{"formula": "Pb6SeS5", "sg": "#189", "xc": "PBEsol", "remark": "doubtful: the cell and its end members may not have kept one structure", "mixing enthalpy with respect to P63/mmc PbS and P63/mmc PbSe [meV atom⁻¹]": 3.267}